{"formula": "hercynite (FeAl₂O₄)", "case": "(100) face", "xc": "DFT (r2SCAN)", "remark": "on (100), next to Fe", "energy of H2's fragments side by side in r2SCAN [eV]": -0.39}